Computed values

BaCaAg2P2 [P-3m1, No. 164] by DFT-r2SCAN → ab-plane effective electron mass 0.62 m_e, electron effective mass along [001] 0.84 m_e
Pu2O3 [P-3m1] by r²SCAN+U → ⟨q_Bader⟩(Pu) 2.05 e, ⟨q_Bader⟩(O) -1.37 e